Calculated properties

Al3Zn2MgSb3Te3 (Cm) / SCAN+rVV10 (remark: doubtful) / electron effective mass 0.26 m0
Sn2HfF8 (C2/m) / hybrid DFT (HSE06) (remark: doubtful) / electron effective mass 1.02 m0
Ca2Pb4TeSe3S2 (Pmm2) / DFT (LDA) / electron effective mass 0.20 m0
Ba2Ca7Se3Te6 (Cm) / r2SCAN+D4 (remark: doubtful) / electron effective mass 0.38 m0
Rb3TaSe2Po2 (Fmm2) / HSE12 / electron effective mass 0.90 m0
VMg2I6 (C2/m), atomically thin sheet, 1 layer / r2SCAN+rVV10 / electron effective mass 1.53 m0
Y4S3O4 (Amm2) / DFT (r2SCAN) / electron effective mass 0.37 m0
Ge2Bi3SbTe8 (Pm) / rev-vdW-DF2 / electron effective mass 0.10 m0